DFT results

yttrium tin selenide Y2SnSe (R-3m) | r2SCAN | volume: 27.4 Å³/atom
gold antimonide AuSb3 (R-3m) | PBEsol | density: 9.23 g/cm³ | states at Fermi level: 0.48 per eV per atom